First-principles data

Calculations on the reaction Si-O + HCl → Si-Cl + H-O of one molecule with one Si-O bond in SiOₓ (amorphous, x = 1.75, cell formula Si40O70) (one bond chosen as representative, 1.62 Å long, coordination 4 O at the attacked Si and 2 Si at the leaving O, angle at that O 127°) with r2SCAN+rVV10 (remark: this method missed its lab check on reaction energies; the glass is a bond-switching model) yield a ΔG_rxn (25 °C, each gas at 1 bar) of 1.71 eV, a ΔG_rxn (400 °C, each gas at 1 bar) of 2.28 eV and a ΔG_rxn (900 °C, each gas at 1 bar) of 3.00 eV. With r2SCAN+rVV10, we obtain for the reaction Si-O + HCl → Si-Cl + H-O of one molecule with one Si-O bond in a-SiO2 (normal density, bond-switching model) (single site chosen for a low-energy product: bond length 1.63 Å, Si under attack with 4 O neighbors, departing O with 2 Si neighbors and a bond angle of 130°) (remark: this method missed its lab check on reaction energies; the glass is a bond-switching model) a ΔG_rxn (25 °C, each gas at 1 bar) of 0.33 eV, a ΔG_rxn (400 °C, each gas at 1 bar) of 0.88 eV and a ΔG_rxn (900 °C, each gas at 1 bar) of 1.59 eV. Calculations on the reaction Al-N + CH3OH → Al-OCH3 + H-N of one molecule with one Al-N bond in amorphous AlN network (at one 1.83 Å bond selected for low product energy, attacked Al coordinated by 4 N, leaving N by 3 Al, Al–N–Al angles of 116° and 136° to the breaking bond) with r2SCAN+rVV10 (remark: this method missed its lab check on reaction energies; a learned potential made the glass; other bonds change too; the search is unsure in glasses with a metal; the molecule falls apart with no barrier) yield a ΔG_rxn (25 °C, each gas at 1 bar) of 1.81 eV, a ΔG_rxn (400 °C, each gas at 1 bar) of 2.63 eV and a ΔG_rxn (900 °C, each gas at 1 bar) of 3.68 eV. With r2SCAN+rVV10, we obtain for the reaction Se-Se + CH3OH → Se-OCH3 + H-Se of one molecule with one Se-Se bond in amorphous GeSe2 network (at one 2.36 Å bond picked for a low transition state, with the attacked Se bonded to 1 Ge and 1 Se, and the leaving Se to 1 Se and 1 Ge at an angle of 101° to the bond) (remark: this method missed its lab check on reaction energies; a learned potential made the glass) a ΔG_rxn (25 °C, each gas at 1 bar) of 1.47 eV, a ΔG_rxn (400 °C, each gas at 1 bar) of 2.10 eV and a ΔG_rxn (900 °C, each gas at 1 bar) of 2.88 eV. With r2SCAN+rVV10, we obtain for the reaction Ga-O + HF → Ga-F + H-O of one molecule with one Ga-O bond in amorphous Ga2O3 network (single reaction site picked for a low TS: breaking bond 1.79 Å, first shell of attacked Ga 4 O, first shell of leaving O 2 Ga, angle at leaving atom 103°) (remark: this method missed its lab check on reaction energies; a learned potential made the glass; other bonds change too; the search is unsure in glasses with a metal; the molecule falls apart with next to no barrier; the attacked bond doesn't fully break) a ΔG_rxn (25 °C, each gas at 1 bar) of -1.04 eV, a ΔG_rxn (400 °C, each gas at 1 bar) of -0.46 eV and a ΔG_rxn (900 °C, each gas at 1 bar) of 0.28 eV. With r2SCAN+rVV10, we obtain for the reaction Si-N + H2S → Si-SH + H-N of one molecule with one Si-N bond in amorphous Si2N2O network (single representative site, d(Si–N) = 1.69 Å, attacked Si coordination: 3 N + 1 O, leaving N coordination: 3 Si, ∠Si–N–Si = 121° and 139° to the breaking bond) (remark: this method missed its lab check on reaction energies; a learned potential made the glass; other bonds change too; the attacked bond doesn't fully break) a ΔG_rxn (25 °C, each gas at 1 bar) of 2.67 eV, a ΔG_rxn (400 °C, each gas at 1 bar) of 3.38 eV and a ΔG_rxn (900 °C, each gas at 1 bar) of 4.31 eV. Calculations on the reaction Hf-N + HCl → Hf-Cl + H-N of one molecule with one Hf-N bond in amorphous Hf2Si2O5N2 network (at one 2.06 Å bond picked for a low product, with the attacked Hf bonded to 5 O and 1 N, and the leaving N to 1 Si and 2 Hf at angles of 100° and 120° to the bond) with r2SCAN+rVV10 (remark: this method missed its lab check on reaction energies; a learned potential made the glass; other bonds change too; the search is unsure in glasses with a metal; the molecule falls apart with no barrier; the attacked bond doesn't fully break; counted from a lower form of the glass) yield a ΔG_rxn (25 °C, each gas at 1 bar) of -0.86 eV, a ΔG_rxn (400 °C, each gas at 1 bar) of -0.24 eV and a ΔG_rxn (900 °C, each gas at 1 bar) of 0.57 eV.